Computed values

HSE06 ΔSCF on r2SCAN geometries gives As on Ge's site next to P on Ge's site in diamond-cubic Ge in Fd-3m (at the measured lattice, charge 0, atom: Ge with 1 P at 2.33 Å and 3 Ge at 2.44 to 2.46 Å, 2.3 Å from the defect) (remark: such values missed their lab check; one k-point can split like atoms by about 0.3 eV) a Ge 2p XPS chemical shift relative to the defect-free host of 0.14 eV.